DFT results

With r2SCAN+rVV10//rev-vdW-DF2, we obtain for the reaction RuCp(CO)* → Ru(Cp)* + CO* on Ru(10-11) (remark: the same calculation in rev-vdW-DF2 missed its lab check) an activation barrier from the adsorbed reactant of 0.54 eV.

Calculations on CH3N(CH)CH2* dissociation to CH3N(C)CH2* + H* at the (110) surface of molybdenum with RPBE//rev-vdW-DF2 yield an activation barrier from the adsorbed reactant of 0.53 eV.